When a (100) slab of MgVGe (P4/nmm, no. 129) (3.8 Å thick film) is calculated with r2SCAN meta-GGA (remark: doubtful: it includes the strain energy of another functional's geometry), the γ_surf is 1.6 J m⁻².
When a (110) slab of TiCoNiCu (P4mm, no. 99) (6.3 Å thick film) is calculated with DFT-LDA (remark: doubtful: it includes the strain energy of another functional's geometry), the γ_surf is 2.3 J m⁻².